First-principles data

RbGaSiO4 (space group P63)
functional: DFT (PBE)
net magnetization: 0.00 μB/atom

Sr2CrO3 (space group Immm)
functional: r2SCAN meta-GGA
net magnetization: 0.00 μB/atom

K3Sc2V2F13 (space group I4/mmm)
functional: r2SCAN+U
net magnetization: 0.00 μB/atom

α-ZrI2 (space group P21/m)
functional: r2SCAN+rVV10
net magnetization: 0.00 μB/atom

lithium iodate (LiIO3) (space group P63)
functional: r2SCAN meta-GGA
net magnetization: 0.00 μB/atom

BaZnAs2 (space group Imm2)
functional: r2SCAN meta-GGA
net magnetization: 0.00 μB/atom

lutetium oxyfluoride (LuOF) (space group P21/m)
functional: HSE06 hybrid DFT
net magnetization: 0.00 μB/atom

MgIn2Po4 (space group Imma)
functional: r2SCAN+rVV10
net magnetization: 0.00 μB/atom

Ca2FePt3 (space group P63/mmc)
functional: r2SCAN meta-GGA
net magnetization: 0.57 μB/atom

MnBeGe (space group P63/mmc)
functional: r2SCAN meta-GGA
net magnetization: 0.00 μB/atom

KNaCu2O4 (space group P2/m)
functional: r2SCAN+rVV10
net magnetization: 0.00 μB/atom

FeNi2Pt (space group I4/mmm)
functional: r2SCAN+rVV10
net magnetization: 1.26 μB/atom

Th2NCl2 (space group P-3m1)
functional: r2SCAN+rVV10
net magnetization: 0.00 μB/atom

cobalt tetrafluoride (CoF4) (space group R-3)
functional: r2SCAN+U
net magnetization: 0.60 μB/atom

Ca5Mn4O10 (space group C2)
functional: r2SCAN+U
net magnetization: 0.00 μB/atom

AgHgSBr (space group P212121)
functional: r2SCAN+rVV10
net magnetization: 0.00 μB/atom